Simulation summary

Task: estimate the r2SCAN result for Ti3Ru3AlBi (I-4m2).
Answer: modulus of elasticity in shear 29 GPa and modulus of elasticity in tension 76 GPa

Task: estimate the r2SCAN result for NaGa6Al2TaN10 (R3m).
Answer: modulus of elasticity in shear 98 GPa and modulus of elasticity in tension 247 GPa